Calculated properties

* Pd3Si-terminated Fe2P-type Pd2Si(0001) / 7.4 O atoms per nm² / Pd3Si2-terminated Fe2P-type Pd2Si(0001) junction, listed from the bottom up, close-packed rows parallel, the two leads aligned: DFT (PBEsol) (remark: the same calculation in r2SCAN missed its lab check; an idealized interface; the parted faces rebuild; a lower structure may exist) work of separation W_sep at the weakest plane 2.10 J/m^2